Computed values

| Compound | Symmetry | Case | Method | Remark | Result | experiment |
|---|---|---|---|---|---|---|
| Na2Hf3ZrN6 | Cm | - | SOGGA | - | ⟨ε∞⟩ 7.758; polarization-averaged long-wavelength refractive index 2.785 | - |
| MgCdZn₂Te₄ | No. 115 | - | PBEsol | doubtful | ⟨ε∞⟩ 8.034; mean κ_lat (T = 300 K) 6.038 W/m·K; lattice thermal conductivity perpendicular to the c axis at 300 K 6.693 W/m·K; lattice thermal conductivity in the c direction at 300 K 4.728 W/m·K; mean phonon thermal conductivity κph at 300 K, excluding phonon-isotope scattering 6.187 W/m·K; polarization-averaged long-wavelength refractive index 2.834 | - |
| Mg₆Se₅S | No. 189 | - | r2SCAN | - | ⟨ε∞⟩ 5.665; polarization-averaged long-wavelength refractive index 2.380; birefringence (ne − no) -0.003 | - |
| alpha-Rb₂Te | No. 62 | - | PBEsol | - | ⟨ε∞⟩ 4.093; polarization-averaged long-wavelength refractive index 2.023 | - |
| Fr₆Se₂IBr | No. 187 | -2% biaxial strain parallel to (0001) | r2SCAN | - | ⟨ε∞⟩ 3.179; polarization-averaged long-wavelength refractive index 1.783 | - |
| Cd₃ZnSe₄ | No. 160 | - | r2SCAN | doubtful | ⟨ε∞⟩ 6.577; polarization-averaged long-wavelength refractive index 2.564 | - |
| BeMg₃S₄ | No. 215 | - | r2SCAN | - | ⟨ε∞⟩ 4.054; polarization-averaged long-wavelength refractive index 2.014; birefringence (ne − no) 0.000 | - |
| SrPbHf₂O₆ | No. 44 | - | r2SCAN | - | ⟨ε∞⟩ 4.899; polarization-averaged long-wavelength refractive index 2.213 | - |
| Cs₃RbPd₂Te₂Se₂ | No. 1 | - | r2SCAN | doubtful: the k-mesh, or the interpolation on it, may be too coarse | ⟨ε∞⟩ 6.252 | - |
| Al2GaPO7 | Cm | - | PBEsol | - | ⟨ε∞⟩ 3.121; polarization-averaged long-wavelength refractive index 1.767 | - |
| CsRbGa2O4 | I-4 | - | r2SCAN | - | ⟨ε∞⟩ 3.182; polarization-averaged long-wavelength refractive index 1.784; birefringence (ne − no) -0.022 | - |
| half-Heusler ZrRhBi | - | - | PBEsol | doubtful | ⟨ε∞⟩ 18.85; polarization-averaged long-wavelength refractive index 4.341 | - |
| Na₅LiCl₃Br₃ | No. 1 | - | PBEsol | - | ⟨ε∞⟩ 2.321; polarization-averaged long-wavelength refractive index 1.523 | - |
| NaZnP | No. 194 | - | PBEsol | doubtful | ⟨ε∞⟩ 9.331; polarization-averaged long-wavelength refractive index 3.055 | - |
| ZnGeP₂ | No. 33 | - | r2SCAN+D3(BJ) | - | ⟨ε∞⟩ 10.19; polarization-averaged long-wavelength refractive index 3.192 | ZnGeP2 (chalcopyrite, I-42d): electronic permittivity 10.07, refractive index 3.09 |
| CsKZn₂P₂ | No. 164 | - | PBEsol | doubtful | ⟨ε∞⟩ 8.504; mean κ_lat (T = 300 K) 3.196 W/m·K; lattice thermal conductivity perpendicular to the c axis at 300 K 4.337 W/m·K; lattice thermal conductivity in the c direction at 300 K 0.914 W/m·K; mean phonon thermal conductivity κph at 300 K, excluding phonon-isotope scattering 3.297 W/m·K; polarization-averaged long-wavelength refractive index 2.916 | - |
| MgCd₃Se₄ | No. 25 | - | PBEsol | doubtful | ⟨ε∞⟩ 6.834; polarization-averaged long-wavelength refractive index 2.614 | - |
| Cs₃KH₄O₄ | No. 1 | - | PBEsol | - | ⟨ε∞⟩ 2.978; polarization-averaged long-wavelength refractive index 1.726 | - |
| Zn₅CdTe₆ | No. 157 | - | r2SCAN | - | ⟨ε∞⟩ 7.622; polarization-averaged long-wavelength refractive index 2.761 | - |
| CaAu₂SiSTe₃ | No. 8 | - | PBEsol | doubtful | ⟨ε∞⟩ 12.34; polarization-averaged long-wavelength refractive index 3.513 | - |
| Mg₂ZrO₄ | No. 55 | - | r2SCAN | - | ⟨ε∞⟩ 3.561; polarization-averaged long-wavelength refractive index 1.887 | - |
| Na₂LiRhH₆ | No. 225 | - | LDA | - | ⟨ε∞⟩ 4.463; polarization-averaged long-wavelength refractive index 2.113; birefringence (ne − no) 0.000 | - |
| SrAlInSnO₆ | No. 146 | - | r2SCAN | - | ⟨ε∞⟩ 3.204; polarization-averaged long-wavelength refractive index 1.790; birefringence (ne − no) -0.162 | - |
| Al₄NP₃ | No. 115 | - | SG4 | doubtful | ⟨ε∞⟩ 8.898; polarization-averaged long-wavelength refractive index 2.983 | - |
| RbKSe₅ | No. 8 | - | EV93 | doubtful | ⟨ε∞⟩ 8.583; polarization-averaged long-wavelength refractive index 2.930 | - |
| BeCd3TeS3 | R3m | - | PBEsol | doubtful | ⟨ε∞⟩ 6.988; polarization-averaged long-wavelength refractive index 2.643 | - |
| RbK2TaSe4 | I-42m | - | PBEsol | - | ⟨ε∞⟩ 3.824; polarization-averaged long-wavelength refractive index 1.956; birefringence (ne − no) -0.028 | - |
| LiYAuAl | No. 216 | - | PBEsol | doubtful | ⟨ε∞⟩ 22.21; mean κ_lat (T = 300 K) 4.578 W/m·K; mean phonon thermal conductivity κph at 300 K, excluding phonon-isotope scattering 4.594 W/m·K; polarization-averaged long-wavelength refractive index 4.713 | - |
| AgCuAl₂S₄ | No. 121 | - | PBEsol | doubtful | ⟨ε∞⟩ 6.514; polarization-averaged long-wavelength refractive index 2.552 | - |
| CsYZnSe₃ | No. 63 | - | r2SCAN | - | ⟨ε∞⟩ 4.916; polarization-averaged long-wavelength refractive index 2.217 | - |
| Tl2SiSe3 | P-1 | - | PBEsol | - | ⟨ε∞⟩ 9.148; polarization-averaged long-wavelength refractive index 3.025 | - |
| BaCaF₄ | No. 63 | - | r2SCAN+D3(BJ) | - | ⟨ε∞⟩ 2.119; polarization-averaged long-wavelength refractive index 1.456 | - |